Formula, System, Functional, Remark, Initial-state Zn 1s binding-energy shift (relative to its element's mean in the defect-free film) [eV], Initial-state Zn 1s binding-energy shift (relative to the same atom without the defect) [eV]
amorphous InGaZnO4 of low density (4.75 g/cm³), "Zn atom (with a share of the trapped electrons; neighbours O at 2.00, 2.00 and 2.40 Å; nearest metal In at 2.61 Å; 3.88 Å from the defect) at interstitial H (charge -1; as a hydroxyl; nearest metals Zn at 2.3 Å, Ga at 2.3 Å, In at 2.6 Å, In at 2.8 Å and In at 2.8 Å)", r2SCAN, "not checked against measurements; a learned potential made the glass; it may ionize in a larger cell; metals trap two of the electrons, and in HSE06 such forms are almost never as stable as charge +1; includes a lasting rearrangement of the glass; without the cell's charged background, about 0.2 eV higher per unit of positive charge; with the core hole its sign may differ", 0.66, 0.54